Computed values

## Ti31S32 (titanium sulfide) (Cm)
a learned potential, on slabs that it relaxed and DFT didn't results
area-weighted surface energy of the Wulff shape (MLIP-relaxed slabs, no DFT relaxation): 1.37 J m⁻²
area fraction of the dominant facet family in the Wulff shape (MLIP-relaxed slabs, no DFT relaxation): 45 %
Wulff shape flatness (MLIP-relaxed slabs, no DFT relaxation): 1.71
Wulff shape elongation (MLIP-relaxed slabs, no DFT relaxation): 1.11
Wulff shape sphericity (MLIP-relaxed slabs, no DFT relaxation): 0.84

## alpha-quartz SiO2 (P3221), face: (0 0 1)
a learned potential, on slabs that it relaxed and DFT didn't results
area-weighted surface energy of the Wulff shape (MLIP-relaxed slabs, no DFT relaxation): 1.34 J m⁻²
area fraction of the dominant facet family in the Wulff shape (MLIP-relaxed slabs, no DFT relaxation): 100 %
Wulff shape flatness (MLIP-relaxed slabs, no DFT relaxation): 1.11
Wulff shape elongation (MLIP-relaxed slabs, no DFT relaxation): 1
Wulff shape sphericity (MLIP-relaxed slabs, no DFT relaxation): 0.80
proportion of the equilibrium habit covered by {001} faces, based on MLP-relaxed slabs without DFT re-relaxation: 0.00 %

## ZnIn2SnP4 (I-42m)
a learned potential, on slabs that it relaxed and DFT didn't results
area-weighted surface energy of the Wulff shape (MLIP-relaxed slabs, no DFT relaxation): 0.96 J m⁻²
area fraction of the dominant facet family in the Wulff shape (MLIP-relaxed slabs, no DFT relaxation): 43 %
Wulff shape flatness (MLIP-relaxed slabs, no DFT relaxation): 1
Wulff shape elongation (MLIP-relaxed slabs, no DFT relaxation): 1.03
Wulff shape sphericity (MLIP-relaxed slabs, no DFT relaxation): 0.95

## AuRh2Te4 (gold rhodium telluride) (P-1)
a learned potential, on slabs that it relaxed and DFT didn't results
area-weighted surface energy of the Wulff shape (MLIP-relaxed slabs, no DFT relaxation): 0.83 J m⁻²
area fraction of the dominant facet family in the Wulff shape (MLIP-relaxed slabs, no DFT relaxation): 21 %
Wulff shape flatness (MLIP-relaxed slabs, no DFT relaxation): 1.11
Wulff shape elongation (MLIP-relaxed slabs, no DFT relaxation): 1.05
Wulff shape sphericity (MLIP-relaxed slabs, no DFT relaxation): 0.94

## F4H10Ni12O16Zn (C2/m)
a learned potential, on slabs that it relaxed and DFT didn't results
area-weighted surface energy of the Wulff shape (MLIP-relaxed slabs, no DFT relaxation): 0.58 J m⁻²
area fraction of the dominant facet family in the Wulff shape (MLIP-relaxed slabs, no DFT relaxation): 27 %
Wulff shape flatness (MLIP-relaxed slabs, no DFT relaxation): 1.33
Wulff shape elongation (MLIP-relaxed slabs, no DFT relaxation): 1.81
Wulff shape sphericity (MLIP-relaxed slabs, no DFT relaxation): 0.84

## CsCuSnS3 (cesium copper tin sulfide) (P2221)
a learned potential, on slabs that it relaxed and DFT didn't results
area-weighted surface energy of the Wulff shape (MLIP-relaxed slabs, no DFT relaxation): 0.39 J m⁻²
area fraction of the dominant facet family in the Wulff shape (MLIP-relaxed slabs, no DFT relaxation): 36 %
Wulff shape flatness (MLIP-relaxed slabs, no DFT relaxation): 1.44
Wulff shape elongation (MLIP-relaxed slabs, no DFT relaxation): 1.1
Wulff shape sphericity (MLIP-relaxed slabs, no DFT relaxation): 0.89

## NaNi3O6 (sodium nickel oxide) (C2/m)
a learned potential, on slabs that it relaxed and DFT didn't results
area-weighted surface energy of the Wulff shape (MLIP-relaxed slabs, no DFT relaxation): 0.85 J m⁻²
area fraction of the dominant facet family in the Wulff shape (MLIP-relaxed slabs, no DFT relaxation): 38 %
Wulff shape flatness (MLIP-relaxed slabs, no DFT relaxation): 1.91
Wulff shape elongation (MLIP-relaxed slabs, no DFT relaxation): 1.02
Wulff shape sphericity (MLIP-relaxed slabs, no DFT relaxation): 0.83

## perovskite BiO3Sr
a learned potential, on slabs that it relaxed and DFT didn't results
area-weighted surface energy of the Wulff shape (MLIP-relaxed slabs, no DFT relaxation): 0.86 J m⁻²
area fraction of the dominant facet family in the Wulff shape (MLIP-relaxed slabs, no DFT relaxation): 22 %
Wulff shape flatness (MLIP-relaxed slabs, no DFT relaxation): 1.04
Wulff shape elongation (MLIP-relaxed slabs, no DFT relaxation): 1.02
Wulff shape sphericity (MLIP-relaxed slabs, no DFT relaxation): 0.95

## K2PtSb2 (potassium platinum antimonide) (Cmcm)
a learned potential, on slabs that it relaxed and DFT didn't results
area-weighted surface energy of the Wulff shape (MLIP-relaxed slabs, no DFT relaxation): 0.35 J m⁻²
area fraction of the dominant facet family in the Wulff shape (MLIP-relaxed slabs, no DFT relaxation): 44 %
Wulff shape flatness (MLIP-relaxed slabs, no DFT relaxation): 1.07
Wulff shape elongation (MLIP-relaxed slabs, no DFT relaxation): 2.47
Wulff shape sphericity (MLIP-relaxed slabs, no DFT relaxation): 0.83

## CdS (cadmium sulfide) (P42/mnm)
a learned potential, on slabs that it relaxed and DFT didn't results
area-weighted surface energy of the Wulff shape (MLIP-relaxed slabs, no DFT relaxation): 0.47 J m⁻²
area fraction of the dominant facet family in the Wulff shape (MLIP-relaxed slabs, no DFT relaxation): 47 %
Wulff shape flatness (MLIP-relaxed slabs, no DFT relaxation): 1
Wulff shape elongation (MLIP-relaxed slabs, no DFT relaxation): 1.34
Wulff shape sphericity (MLIP-relaxed slabs, no DFT relaxation): 0.90

## Ca2La3Si3 (calcium lanthanum silicide) (P63/mcm), face: (0 0 1)
a learned potential, on slabs that it relaxed and DFT didn't results
area-weighted surface energy of the Wulff shape (MLIP-relaxed slabs, no DFT relaxation): 1.03 J m⁻²
area fraction of the dominant facet family in the Wulff shape (MLIP-relaxed slabs, no DFT relaxation): 26 %
Wulff shape flatness (MLIP-relaxed slabs, no DFT relaxation): 1.2
Wulff shape elongation (MLIP-relaxed slabs, no DFT relaxation): 1
Wulff shape sphericity (MLIP-relaxed slabs, no DFT relaxation): 0.97
proportion of the equilibrium habit covered by {001} faces, based on MLP-relaxed slabs without DFT re-relaxation: 7 %

## LiGe3P3 (P4/m)
a learned potential, on slabs that it relaxed and DFT didn't results
area-weighted surface energy of the Wulff shape (MLIP-relaxed slabs, no DFT relaxation): 0.50 J m⁻²
area fraction of the dominant facet family in the Wulff shape (MLIP-relaxed slabs, no DFT relaxation): 77 %
Wulff shape flatness (MLIP-relaxed slabs, no DFT relaxation): 1
Wulff shape elongation (MLIP-relaxed slabs, no DFT relaxation): 2.25
Wulff shape sphericity (MLIP-relaxed slabs, no DFT relaxation): 0.80

## GaTi36O18 (P3m1)
a learned potential, on slabs that it relaxed and DFT didn't results
area-weighted surface energy of the Wulff shape (MLIP-relaxed slabs, no DFT relaxation): 1.24 J m⁻²
area fraction of the dominant facet family in the Wulff shape (MLIP-relaxed slabs, no DFT relaxation): 58 %
Wulff shape flatness (MLIP-relaxed slabs, no DFT relaxation): 3.08
Wulff shape elongation (MLIP-relaxed slabs, no DFT relaxation): 1
Wulff shape sphericity (MLIP-relaxed slabs, no DFT relaxation): 0.70

## Y6Ti17O43 (yttrium titanium oxide) (F-43m)
a learned potential, on slabs that it relaxed and DFT didn't results
area-weighted surface energy of the Wulff shape (MLIP-relaxed slabs, no DFT relaxation): 0.98 J m⁻²
area fraction of the dominant facet family in the Wulff shape (MLIP-relaxed slabs, no DFT relaxation): 91 %
Wulff shape flatness (MLIP-relaxed slabs, no DFT relaxation): 1
Wulff shape elongation (MLIP-relaxed slabs, no DFT relaxation): 1
Wulff shape sphericity (MLIP-relaxed slabs, no DFT relaxation): 0.92

## CdGeK2O4 (I-42m), face: (0 0 1)
a learned potential, on slabs that it relaxed and DFT didn't results
area-weighted surface energy of the Wulff shape (MLIP-relaxed slabs, no DFT relaxation): 0.57 J m⁻²
area fraction of the dominant facet family in the Wulff shape (MLIP-relaxed slabs, no DFT relaxation): 39 %
Wulff shape flatness (MLIP-relaxed slabs, no DFT relaxation): 1
Wulff shape elongation (MLIP-relaxed slabs, no DFT relaxation): 1.58
Wulff shape sphericity (MLIP-relaxed slabs, no DFT relaxation): 0.91
proportion of the equilibrium habit covered by {001} faces, based on MLP-relaxed slabs without DFT re-relaxation: 12 %

## ordered Na0.8Li0.2F (I4/m), face: (0 0 1)
a learned potential, on slabs that it relaxed and DFT didn't results
area-weighted surface energy of the Wulff shape (MLIP-relaxed slabs, no DFT relaxation): 0.34 J m⁻²
area fraction of the dominant facet family in the Wulff shape (MLIP-relaxed slabs, no DFT relaxation): 66 %
Wulff shape flatness (MLIP-relaxed slabs, no DFT relaxation): 1.02
Wulff shape elongation (MLIP-relaxed slabs, no DFT relaxation): 1
Wulff shape sphericity (MLIP-relaxed slabs, no DFT relaxation): 0.81
proportion of the equilibrium habit covered by {001} faces, based on MLP-relaxed slabs without DFT re-relaxation: 34 %

## LaNb3O9 (lanthanum niobium oxide) (P63/m)
a learned potential, on slabs that it relaxed and DFT didn't results
area-weighted surface energy of the Wulff shape (MLIP-relaxed slabs, no DFT relaxation): 0.53 J m⁻²
area fraction of the dominant facet family in the Wulff shape (MLIP-relaxed slabs, no DFT relaxation): 69 %
Wulff shape flatness (MLIP-relaxed slabs, no DFT relaxation): 1
Wulff shape elongation (MLIP-relaxed slabs, no DFT relaxation): 1.92
Wulff shape sphericity (MLIP-relaxed slabs, no DFT relaxation): 0.88

## NaRuO3 (R-3)
a learned potential, on slabs that it relaxed and DFT didn't results
area-weighted surface energy of the Wulff shape (MLIP-relaxed slabs, no DFT relaxation): 0.58 J m⁻²
area fraction of the dominant facet family in the Wulff shape (MLIP-relaxed slabs, no DFT relaxation): 32 %
Wulff shape flatness (MLIP-relaxed slabs, no DFT relaxation): 1.59
Wulff shape elongation (MLIP-relaxed slabs, no DFT relaxation): 1
Wulff shape sphericity (MLIP-relaxed slabs, no DFT relaxation): 0.91

## CuLi2S4Sb (I-42m)
a learned potential, on slabs that it relaxed and DFT didn't results
area-weighted surface energy of the Wulff shape (MLIP-relaxed slabs, no DFT relaxation): 0.48 J m⁻²
area fraction of the dominant facet family in the Wulff shape (MLIP-relaxed slabs, no DFT relaxation): 61 %
Wulff shape flatness (MLIP-relaxed slabs, no DFT relaxation): 1
Wulff shape elongation (MLIP-relaxed slabs, no DFT relaxation): 1.21
Wulff shape sphericity (MLIP-relaxed slabs, no DFT relaxation): 0.92

## KMg2RhSb3O11(OH) (P-1)
a learned potential, on slabs that it relaxed and DFT didn't results
area-weighted surface energy of the Wulff shape (MLIP-relaxed slabs, no DFT relaxation): 1.12 J m⁻²
area fraction of the dominant facet family in the Wulff shape (MLIP-relaxed slabs, no DFT relaxation): 29 %
Wulff shape flatness (MLIP-relaxed slabs, no DFT relaxation): 1.01
Wulff shape elongation (MLIP-relaxed slabs, no DFT relaxation): 1.74
Wulff shape sphericity (MLIP-relaxed slabs, no DFT relaxation): 0.88

## V11O17 (vanadium oxide) (R-3m)
a learned potential, on slabs that it relaxed and DFT didn't results
area-weighted surface energy of the Wulff shape (MLIP-relaxed slabs, no DFT relaxation): 0.91 J m⁻²
area fraction of the dominant facet family in the Wulff shape (MLIP-relaxed slabs, no DFT relaxation): 47 %
Wulff shape flatness (MLIP-relaxed slabs, no DFT relaxation): 1.69
Wulff shape elongation (MLIP-relaxed slabs, no DFT relaxation): 1
Wulff shape sphericity (MLIP-relaxed slabs, no DFT relaxation): 0.84

## AuCa4K2Sb2Sn (I4/mmm)
a learned potential, on slabs that it relaxed and DFT didn't results
area-weighted surface energy of the Wulff shape (MLIP-relaxed slabs, no DFT relaxation): 0.40 J m⁻²
area fraction of the dominant facet family in the Wulff shape (MLIP-relaxed slabs, no DFT relaxation): 45 %
Wulff shape flatness (MLIP-relaxed slabs, no DFT relaxation): 2.48
Wulff shape elongation (MLIP-relaxed slabs, no DFT relaxation): 1
Wulff shape sphericity (MLIP-relaxed slabs, no DFT relaxation): 0.80

## Sr3SiO5 (I4/mcm), face: (0 0 1)
a learned potential, on slabs that it relaxed and DFT didn't results
area-weighted surface energy of the Wulff shape (MLIP-relaxed slabs, no DFT relaxation): 1.18 J m⁻²
area fraction of the dominant facet family in the Wulff shape (MLIP-relaxed slabs, no DFT relaxation): 47 %
Wulff shape flatness (MLIP-relaxed slabs, no DFT relaxation): 1
Wulff shape elongation (MLIP-relaxed slabs, no DFT relaxation): 1.04
Wulff shape sphericity (MLIP-relaxed slabs, no DFT relaxation): 0.93
proportion of the equilibrium habit covered by {001} faces, based on MLP-relaxed slabs without DFT re-relaxation: 0.00 %

## MgCuP (magnesium copper phosphide) (Pnma)
a learned potential, on slabs that it relaxed and DFT didn't results
area-weighted surface energy of the Wulff shape (MLIP-relaxed slabs, no DFT relaxation): 1.05 J m⁻²
area fraction of the dominant facet family in the Wulff shape (MLIP-relaxed slabs, no DFT relaxation): 27 %
Wulff shape flatness (MLIP-relaxed slabs, no DFT relaxation): 1
Wulff shape elongation (MLIP-relaxed slabs, no DFT relaxation): 1.2
Wulff shape sphericity (MLIP-relaxed slabs, no DFT relaxation): 0.94

## hexagonal BiO4P (P3121)
a learned potential, on slabs that it relaxed and DFT didn't results
area-weighted surface energy of the Wulff shape (MLIP-relaxed slabs, no DFT relaxation): 0.68 J m⁻²
area fraction of the dominant facet family in the Wulff shape (MLIP-relaxed slabs, no DFT relaxation): 48 %
Wulff shape flatness (MLIP-relaxed slabs, no DFT relaxation): 1
Wulff shape elongation (MLIP-relaxed slabs, no DFT relaxation): 1.22
Wulff shape sphericity (MLIP-relaxed slabs, no DFT relaxation): 0.91

## elpasolite F6FeNaRb2
a learned potential, on slabs that it relaxed and DFT didn't results
area-weighted surface energy of the Wulff shape (MLIP-relaxed slabs, no DFT relaxation): 0.54 J m⁻²
area fraction of the dominant facet family in the Wulff shape (MLIP-relaxed slabs, no DFT relaxation): 48 %
Wulff shape flatness (MLIP-relaxed slabs, no DFT relaxation): 1
Wulff shape elongation (MLIP-relaxed slabs, no DFT relaxation): 1
Wulff shape sphericity (MLIP-relaxed slabs, no DFT relaxation): 0.97

## Ti3W (Fm-3m), face: (1 0 0)
a learned potential, on slabs that it relaxed and DFT didn't results
area-weighted surface energy of the Wulff shape (MLIP-relaxed slabs, no DFT relaxation): 2.40 J m⁻²
area fraction of the dominant facet family in the Wulff shape (MLIP-relaxed slabs, no DFT relaxation): 23 %
Wulff shape flatness (MLIP-relaxed slabs, no DFT relaxation): 1
Wulff shape elongation (MLIP-relaxed slabs, no DFT relaxation): 1
Wulff shape sphericity (MLIP-relaxed slabs, no DFT relaxation): 0.99
proportion of the equilibrium habit covered by {100} faces, based on MLP-relaxed slabs without DFT re-relaxation: 13 %

## Li2La3C (lithium lanthanum carbide) (I4/mmm), face: (0 0 1)
a learned potential, on slabs that it relaxed and DFT didn't results
area-weighted surface energy of the Wulff shape (MLIP-relaxed slabs, no DFT relaxation): 0.45 J m⁻²
area fraction of the dominant facet family in the Wulff shape (MLIP-relaxed slabs, no DFT relaxation): 37 %
Wulff shape flatness (MLIP-relaxed slabs, no DFT relaxation): 1.53
Wulff shape elongation (MLIP-relaxed slabs, no DFT relaxation): 1
Wulff shape sphericity (MLIP-relaxed slabs, no DFT relaxation): 0.88
proportion of the equilibrium habit covered by {001} faces, based on MLP-relaxed slabs without DFT re-relaxation: 37 %

## BrFGa2La5Ni3Si3 (R3m)
a learned potential, on slabs that it relaxed and DFT didn't results
area-weighted surface energy of the Wulff shape (MLIP-relaxed slabs, no DFT relaxation): 0.57 J m⁻²
area fraction of the dominant facet family in the Wulff shape (MLIP-relaxed slabs, no DFT relaxation): 69 %
Wulff shape flatness (MLIP-relaxed slabs, no DFT relaxation): 4.24
Wulff shape elongation (MLIP-relaxed slabs, no DFT relaxation): 1
Wulff shape sphericity (MLIP-relaxed slabs, no DFT relaxation): 0.65

## Zn3Al2Sn3As8 (zinc aluminum tin arsenide) (I-43m)
a learned potential, on slabs that it relaxed and DFT didn't results
area-weighted surface energy of the Wulff shape (MLIP-relaxed slabs, no DFT relaxation): 0.78 J m⁻²
area fraction of the dominant facet family in the Wulff shape (MLIP-relaxed slabs, no DFT relaxation): 98 %
Wulff shape flatness (MLIP-relaxed slabs, no DFT relaxation): 1
Wulff shape elongation (MLIP-relaxed slabs, no DFT relaxation): 1
Wulff shape sphericity (MLIP-relaxed slabs, no DFT relaxation): 0.95

## SrIr3O6 (strontium iridium oxide) (C2/m)
a learned potential, on slabs that it relaxed and DFT didn't results
area-weighted surface energy of the Wulff shape (MLIP-relaxed slabs, no DFT relaxation): 1.35 J m⁻²
area fraction of the dominant facet family in the Wulff shape (MLIP-relaxed slabs, no DFT relaxation): 26 %
Wulff shape flatness (MLIP-relaxed slabs, no DFT relaxation): 1.58
Wulff shape elongation (MLIP-relaxed slabs, no DFT relaxation): 1.05
Wulff shape sphericity (MLIP-relaxed slabs, no DFT relaxation): 0.90

## SnTa2O6 (tin tantalum oxide) (P-1)
a learned potential, on slabs that it relaxed and DFT didn't results
area-weighted surface energy of the Wulff shape (MLIP-relaxed slabs, no DFT relaxation): 0.24 J m⁻²
area fraction of the dominant facet family in the Wulff shape (MLIP-relaxed slabs, no DFT relaxation): 75 %
Wulff shape flatness (MLIP-relaxed slabs, no DFT relaxation): 5.72
Wulff shape elongation (MLIP-relaxed slabs, no DFT relaxation): 1.17
Wulff shape sphericity (MLIP-relaxed slabs, no DFT relaxation): 0.54